crystal, space group, functional, static refractive index n(0), electronic contribution to the dielectric constant, n at 589 nm, birefringence Δn at long wavelengths, optical anisotropy Δn (589 nm), reciprocal dispersive power
tetragonal Li2CaNbF8, I-4, r2SCAN shifted to the HSE06 gap, 1.53, 2.33, 1.54, 0.020, 0.022, 75